First-principles data

Calculations on the reaction Ru(cyclo[CCHCHCHCH])(Cp)* → Ru(Cp)* + cyclo[CCHCHCHCH]* on Ru(0001) with optB88-vdW//rev-vdW-DF2 (remark: this method puts whole depositions too far uphill) yield a reaction energy (each species adsorbed separately) of 0.45 eV.
With RPBE//rev-vdW-DF2, we obtain for the elementary step Si(CH3)(OH)* + * → CH3* + SiOH* on Mo(110) (remark: not checked against measurements) a reaction energy (each species adsorbed separately) of -0.44 eV.